DFT results

| crystal | case | functional | remark | ¹⁷O quadrupolar coupling constant C_Q [MHz] |
|---|---|---|---|---|
| InGaZnO4 (amorphous) | O atom (bonded to 1 In, 1 Ga and 1 Zn; 3.42 Å from the defect) at interstitial H (charge -1; as a hydroxyl; nearest metals Zn at 2.2 Å, Zn at 2.3 Å, Ga at 2.4 Å, In at 2.7 Å and In at 3.0 Å) | HSE06 on r²SCAN geometries | such values missed their lab check; a learned potential made the glass; it may ionize in a larger cell; metals trap two of the electrons, and in HSE06 such forms are almost never as stable as charge +1; includes a lasting rearrangement of the glass | 4.35 |